DFT results

1. BaBr6KLa in P-31c: r2SCAN+rVV10 mean Bader effective charge QB of K 0.84 e, mean Bader effective charge QB of Ba 1.60 e, mean Bader effective charge QB of La 2.03 e, mean Bader effective charge QB of Br -0.75 e